Calculated properties

formula & symmetry & case & functional & remark & result \\
\hline
coloradoite (HgTe) & - & (1 1 0)-oriented surface, 4.6 Å film & DFT-r2SCAN & - & surface energy 0.12 J/m² \\
Y2ScAlN4 & R3m & neutral Al vacancy, 32-atom cell & DFT-PBEsol & doubtful: the moment doesn't fit the electron count, so bands are partly filled on this k-mesh & net spin moment of the cell 1.72 μB; largest spin moment on one atom 0.207 μB \\